gaseous Hf(OtBu)3, name: tris(tert-butoxo)hafnium | ωB97X-D3(BJ) | Hf-O distance (center to ligand) 1.927 Å | smallest O-Hf-O angle 119 degrees | largest O-Hf-O angle 120 degrees
a-In–Ga–Zn–O with cation ratio In:Ga:Zn = 4:1:1, In atom (neighbours O at 2.12, 2.19, 2.20, 2.28, 2.30 and 2.31 Å; nearest metal Ga at 3.13 Å; 3.01 Å from the defect) at interstitial H (charge 0; as H on metal; nearest metals In at 2.2 Å, In at 2.6 Å, Ga at 2.6 Å, In at 2.7 Å and In at 3.0 Å) | LAK on r2SCAN geometries (remark: a learned potential made the glass; the structure isn't a minimum in HSE06; this form is never the stable one in HSE06) | net s spin on the atom (in its PAW sphere) -0.001 electrons | net p spin on the atom (in its PAW sphere) -0.001 electrons | net d spin on the atom (in its PAW sphere) 0.000 electrons
ZnO (hexagonal, P63mc) with 2.78% F occupancy on the O site (1.2×10²¹ cm⁻³), regularly spaced neutral dopants, constrained to the pristine r2SCAN cell, no SO coupling | r2SCAN meta-GGA (remark: not checked against measurements) | dopant scattering potential for electrons (rms matrix element times cell volume, between states 0.60 Å⁻¹ apart and 1.05 eV from the band edge) 29 eV Å³
the reaction SiClI2* → SiI2* + Cl* on Si-terminated TaSi2(10-12) | RPBE//rev-vdW-DF2 (remark: not checked against measurements) | reaction energy (each species adsorbed separately) -0.12 eV
H* + Ta(CH3)I4* → CH4* + TaI4* on Al-terminated Al3Ta(110) | rev-vdW-DF2 (remark: this method puts whole depositions too far uphill) | reaction energy (each species adsorbed separately) -1.55 eV
pair of neutral N and Cd atoms in vacuum, lowest electronic state found, relative to the separated-atom limit | scalar-relativistic CCSD(T) (remark: not checked against measurements) | interaction energy (0.45 Å apart) 945.2 eV | interaction energy (0.5 Å apart) 701.3 eV | interaction energy (0.6 Å apart) 387.6 eV | interaction energy (0.7 Å apart) 221.1 eV | interaction energy (0.8 Å apart) 132.0 eV | interaction energy (0.9 Å apart) 81.72 eV
NF3/(2×2)-O/Ru(0001) with a quarter monolayer of hcp-site O, molecularly adsorbed at 0.99 per nm² | r2SCAN+rVV10 (remark: at best metastable, as a reacted form is lower in r2SCAN+rVV10) | shortest bond from adsorbate N to surface Ru 2.19 Å | largest change in F-N bond length on adsorption 0.005 Å
ZnInGaO4 (space group R3m, rhombohedral), substitutional As impurity at the Ga site, ordered structure, neutral defects, concentration 1 × 10²⁰ cm⁻³, directionally averaged | HSE06 (partly with r2SCAN force constants) + T-matrix and Boltzmann transport (remark: the same calculation in r2SCAN missed its lab check; the real, disordered material conducts heat much less well) | lattice thermal conductivity at 300 K (with only the defect's mass change) 25.4 W/(m K) | lattice thermal conductivity at 300 K (with only the defect's force-constant change) 17.4 W/(m K)
the gas-phase dissociative electron attachment e⁻ + CCl3I → CCl3 + I⁻ | CCSD(T)//ωB97X-D3(BJ) (remark: not checked against measurements) | thermochemical threshold energy at 0 K -1.31 eV
amorphous Si3N4 with 4.3 NH2 and 4.3 NH per nm², reaction [C4H10N]H* + Hf(NMe2)4 → [C4H10N]Hf(NMe2)3* + HNMe2 (Hf(NMe2)4 = tetrakis(dimethylamido)hafnium) at a full inhibitor layer of butylamine (bound by BuNH2 → C4H11N*; 1.7 per nm²), 1.16 nm² cell, gas at 10 Pa | transition-state theory on rev-vdW-DF2//r2SCAN+rVV10 (remark: not checked against measurements; an unconfirmed saddle; its edge-sharing tetrahedra may be unusually reactive; one patch of a glass that a learned potential made; other bonds change too; the slab has a lower form; with estimated vibrations) | log10 of the rate constant of the reaction from the adsorbed state in s⁻¹ (250 °C) 6.3
non-crystalline In-Zn oxide of metal composition In:Zn = 2:1, O atom (bonded to 4 In at 2.09 to 2.23 Å), sample 2, generated by quenching, no defect introduced | HSE06 on r2SCAN geometries (remark: such values missed their lab check; a learned potential made the glass) | quadrupole coupling C_Q of ¹⁷O 1.62 MHz
polar Pca2₁ ZrO2 containing Ni on 6.25% of cation sites together with compensating O-site vacancies on 3.12% of O sites, fully relaxed, one Zr30Ni2O62 special quasirandom structure (SQS), single-domain, x_1 along the long axis and x_3 along P, with P referenced to fluorite | HSE06 hybrid DFT (remark: not checked against measurements) | elastic constant C11 306 GPa | elastic constant C22 377 GPa | elastic constant C33 384 GPa | elastic constant C23 129 GPa | elastic constant C13 90 GPa | elastic constant C12 122 GPa
reactant complex of the gas-phase abstraction Pt(MeCp)(CH3)3 + CH3 → Pt(cyclo[C(CH2)CHCHCHCH])(CH3)3 + CH4, spin multiplicity 2 | ωB97X-D3(BJ) | C-H distance (bond that the reaction breaks) 1.10 Å | C-H Mayer bond order (bond that the reaction breaks) 0.96 | C-H distance (bond that the reaction forms) 2.81 Å | C-H Mayer bond order (bond that the reaction forms) 0.03
a-In–Ga–Zn–O with cation ratio In:Ga:Zn = 10:1:1, In atom (bonded to 5 O; 2.50 Å from the defect) at an O vacancy (charge 0; the missing O was bonded to 3 In; nearest metals In at 1.3 Å, In at 1.9 Å, In at 2.5 Å, In at 3.6 Å and In at 3.6 Å) | HSE06 on r2SCAN geometries (remark: such values missed their lab check, which had only other elements; a learned potential made the glass; includes a lasting rearrangement of the glass) | quadrupole coupling C_Q of ¹¹⁵In -373 MHz
non-crystalline In-Zn oxide of metal composition In:Zn = 1:2, O atom (bonded to 2 In and 2 Zn; 2.43 Å from the defect) at an O vacancy (charge +2; the missing O was bonded to 3 In and 2 Zn; nearest metals Zn at 2.2 Å, In at 2.4 Å, In at 2.4 Å, Zn at 2.4 Å and In at 2.6 Å) | r2SCAN meta-GGA (remark: such values missed their lab check; a learned potential made the glass) | quadrupole coupling C_Q of ¹⁷O -1.64 MHz | field-gradient asymmetry η 0.84
one Na atom on free-standing graphene with a divacancy, where it lands | r2SCAN+rVV10 | Bader charge of Na 0.91 e | Hirshfeld moment of Na 0.00 μB | net spin moment 0 μB | shortest Na-C distance 2.58 Å
Ge on Sn's site in free-standing monolayer SnO | dielectric-dependent range-separated hybrid r2SCAN (remark: the defect holds the carrier little better than the perfect sheet does; an unsure charge correction; such values missed their lab check) | transition level above valence band (-1/-2) 4.69 eV | transition level below conduction band (-1/-2) 0.93 eV | transition level relative to the vacuum level (-1/-2) -2.36 eV
the gas-phase protolysis TaCl5 + HN(CH3)2 → Ta(N(CH3)2)Cl4 + HCl | PW6B95-D3(BJ)//ωB97X-D3(BJ) (remark: the same calculation in ωB97M-V missed its lab check on activation energies) | activation enthalpy at 298 K (from separated reactants, singlet path) 35.0 kJ/mol
dissociation of adsorbed HCOOH into adsorbed HCOO and H on O-precovered Mo(110) (6.2 O atoms per nm²), 1.12 nm² of surface per periodic cell | RPBE//rev-vdW-DF2 (remark: the barrier may be too high, as the path starts above the reactants' lowest state; any barrier to entering the layer is left out) | energy of the transition state relative to the gas-phase reactant 0.12 eV
a-In–Ga–Zn–O with cation ratio In:Ga:Zn = 1:2:1, O atom (of a hydroxyl; neighbours Zn at 1.91 Å (which has 5 O), Ga at 2.02 Å (5 O); H at 0.967 Å; 0.97 Å from the defect) at interstitial H (charge -1; as a hydroxyl; nearest metals Zn at 2.3 Å, Ga at 2.4 Å, Zn at 2.9 Å, In at 2.9 Å and Ga at 3.0 Å) | r2SCAN meta-GGA (remark: such values missed their lab check; a learned potential made the glass; metals trap two of the electrons, and in HSE06 such forms are almost never as stable as charge +1; includes a lasting rearrangement of the glass) | quadrupole coupling C_Q of ¹⁷O -7.23 MHz | field-gradient asymmetry η 0.59
S adatom on freestanding 1L-MoS2 (2H, biaxial strain ε = +4%) | rev-vdW-DF2 | most stable charge with Fermi level in mid gap 0.00 e
m-HfO2, substitutional Ru impurity at the Hf site, spin-polarized, total moment 0 μB at charge state -2 and 1 μB at charge state -3 | HSE06 hybrid DFT (remark: a lower electronic state was found; one charge is never the lowest (negative U); the host also self-traps holes; such energies were too low in their lab check) | vertical emission energy if radiative (hole capture at charge -3) 2.70 eV
bare C54-TiSi2(001), reaction Si(nPr)(OMe)3 → C6H15O3Si* + H* (by C-H scission; Si(nPr)(OMe)3 = trimethoxy(propyl)silane), 1.57 nm² cell | rev-vdW-DF2//r2SCAN+rVV10 (remark: r2SCAN+rVV10 missed its lab check on barriers; a lower, reacted state exists; includes a rearrangement of the surface; the slab has a lower form) | activation barrier (from the adsorbed state) 1.01 eV
surface-bound CF2CCHCCF on aluminum-terminated θ-CuAl2(001) | RPBE//rev-vdW-DF2 (remark: the same calculation in rev-vdW-DF2 missed its lab check) | adsorption energy (negative if bound) -3.32 eV | formation energy (against HF(g), CH4(g) and H2(g)) 9.92 eV